Calculated properties

| Formula | Space group | Theory | Formation energy [eV per atom] |
|---|---|---|---|
| W4Zr3HfN4 | I4mm | r2SCAN+SOC | -1.21 |
| CdSnPAs | Cc | PBEsol | -0.09 |